Calculated properties

Within r2SCAN+rVV10, monoclinic ordered Mg$_{0.125}$Cd$_{0.75}$Hg$_{0.125}$Te (space group Pm) is found to have a calculated largest E$_g$ near the Fermi energy of 0.925 eV and a calculated energy of the lowest unoccupied state relative to the highest occupied state of 0.925 eV. monoclinic TiCu$_9$In$_2$ (space group C2/m) was studied in LDA, where its mean density of states in a window of roughly ±0.4 eV centred on E$_F$ equals 0.529 states/eV per atom. tetragonal Ti$_4$Nb$_4$Rh (space group I4/mmm) was studied in PET-MAD-S 1.6 (machine-learned potential) (remark: without LO-TO splitting), where its highest phonon wavenumber at q = 0 (without LO–TO splitting) equals 269 cm^-1. A (001) slab of monoclinic V$_5$Se$_2$S$_2$ (space group C2/m) (t$_{film}$ = 19.3 Å) was studied in r²SCAN, where its calculated electronic band gap equals 0.0 eV.